{"compound": "wurtzite gallium mononitride", "system": "Sb substituting for N (Sb_N), charge +1, spin 1/2, about C1 symmetry, nucleus: Ga with 3 N at 1.91 to 1.94 Å and 1 Sb at 2.42 Å, 2.42 Å from the atom with the most spin", "method": "hybrid DFT (HSE06)", "nuclear quadrupole coupling constant (NQCC) of gallium-69 [MHz]": 24.8, "asymmetry parameter of the electric-field-gradient (EFG) tensor": 0.47, "spin density integrated over the atom's Voronoi cell [electrons]": 0.030, "PAW-sphere s spin population of the atom [electrons]": -0.001, "p-projected spin magnetization within the atom's PAW sphere [electrons]": 0.012, "atomic d spin population ρd (PAW sphere) [electrons]": 0.008}